Computed values

We ran r2SCAN+rVV10 on a 2-atom Re cluster on monolayer MoTe2 (lowest heaped or upright form) and found that its shortest Re-Re distance within the cluster is 2.16 Å, its shortest distance to a surface Te atom is 2.60 Å, its net Bader charge on the cluster is 0.11 e, its net Hirshfeld spin moment on the cluster is 2.1 μB and its adhesion energy against the free cluster frozen in this shape (positive if bound) is 2.71 eV.